Calculated properties

Formula  Case  Functional  Remark  Log10 of the net rate per site in s⁻¹, ignoring competing reactions (150 °C)  Log10 of the net rate per site in s⁻¹, ignoring competing reactions (250 °C)  Log10 of the net rate per site in s⁻¹, ignoring competing reactions (350 °C)
methyl-functionalized amorphous SiO2 (model of SiOCH) with 2.8 Si-CH3/nm² and 1.4 OH/nm²  reaction O-H* + Ru(EtCp)2 → O-Ru(EtCp)* + EtCpH (Ru(EtCp)2 = bis(ethylcyclopentadienyl)ruthenium) at a full inhibitor layer of 1,3-diisopropylimidazol-2-ylidene (bound by IiPr + H* → C9H17N2*; 0.7 per nm²), 1.45 nm² supercell, gas pressure 10 Pa  transition-state theory on r²SCAN+rVV10  not checked against measurements; one patch of a glass that a learned potential made; the slab may have a lower form; with estimated vibrations  -27.9  -21.8  -17.8